{"compound": "orthorhombic HfWSi", "space_group": "No. 62", "system": "Ir(W), 1 in 8", "method": "DFT (PBEsol)", "density of states within about 0.4 eV of the Fermi level [states/eV per atom]": 0.484}
{"compound": "trigonal Zr3SSe4Te", "space_group": "No. 156", "system": "Se(Te) (q = 0), 36-atom cell", "method": "rev-vdW-DF2", "density of states within about 0.4 eV of the Fermi level [states/eV per atom]": 0.162}
{"compound": "tetragonal SrMnSi", "space_group": "No. 129", "method": "N12", "density of states within about 0.4 eV of the Fermi level [states/eV per atom]": 0.788, "spin polarisation near the Fermi level [%]": -18.29, "largest spin moment on one atom [μB]": 1.897}
{"compound": "Ca2Pd9Sb4", "space_group": "P-3m1", "system": "neutral Pd vacancy (next to 3 Ca, 5 Pd and 3 Sb), 45-atom cell", "method": "hybrid DFT (HSE06)", "density of states within about 0.4 eV of the Fermi level [states/eV per atom]": 0.381}